Computed values

orthorhombic Mg2CdSeS2 in Cmc21, orthorhombic, fluorine atom occupying a sulfur lattice site by r2SCAN+rVV10 with HSE06 band edges => number of unpaired electrons per defect of charge +1 0.00, number of unpaired electrons per defect of charge 0 1, number of unpaired electrons per defect of charge -1 0.00